Calculated properties

[rev-vdW-DF2//r²SCAN+rVV10] methylated amorphous SiO2 (a model of SiOCH), with 2.8 Si-CH3 and 1.4 OH per nm², reaction O-H* + MoOF4 → O-MoOF3* + HF, 1.45 nm² cell (remark: r2SCAN+rVV10 missed its lab check on barriers; one patch of a glass that a learned potential made; the slab may have a lower form): activation barrier relative to the adsorbed state = 0.78 eV, transition-state energy relative to the separated reactants = 0.07 eV
[rev-vdW-DF2//r²SCAN+rVV10] clean 2×1-reconstructed Si(001) surface containing rebonded SB steps, reaction H2O(g) → OH* + H* (dissociative adsorption) at two neighbouring rebonded atoms at a step's foot (bare Si and bare Si), 4.73 nm² cell (remark: r2SCAN+rVV10 missed its lab check on barriers; the steps were kept buckled, though a level form with spins is lower in some methods): Ea from the adsorbed state = 0.11 eV, transition-state energy relative to the separated reactants = -0.69 eV